Q: What does r2SCAN give for Sc₄NS₃ [Cmmm]?
A: The real part of the dielectric function at 633 nm is -3.6 and the absorptive part ε_2 of the complex permittivity for 633 nm light is 5.5.

Task: estimate the r2SCAN result for La8CoIn3 [P63mc].
Answer: cell volume per atom 31.3 Å^3/atom